Computed values

* orthorhombic Fe5Ge2Si (Fmmm): DFT (PBEsol) (remark: not the ground state) density of states within about 0.4 eV of the Fermi level 0.796 states/eV per atom, largest spin moment on one atom 2.751 μB
* cubic SmAgO3 (Pm-3m): DFT (PBEsol) density of states within about 0.2 eV of the Fermi level 1.706 states/eV per atom, spin polarisation near the Fermi level 91.29 %, largest spin moment on one atom 5.253 μB
* HfSSe, sheet: HSE06@PBE ionization energy 6.29 eV
* triclinic ordered Hg0.2Mg0.4Zn0.4S0.2Te0.8 (P1), cell parameters taken from HgZn2Cd2STe4: HLE16 computed smallest direct gap 1.745 eV
* orthorhombic LaAlO3 (Imma): hybrid DFT (HSE06) computed band gap 5.22 eV; vs expt.: LaAlO3 (perovskite, R-3c): band gap = 5.6 eV
* Ir3Pd2 (I4/mmm): DFT (LDA) density of states within about 0.2 eV of the Fermi level 1.403 states/eV per atom
* Cs4RhO4 (C2/m): DFT (PBEsol) energy of formation -1.19 eV/atom
* trigonal Zn3HfRh8 (P3m1): BEEF-vdW density of states within about 0.4 eV of the Fermi level 0.804 states/eV per atom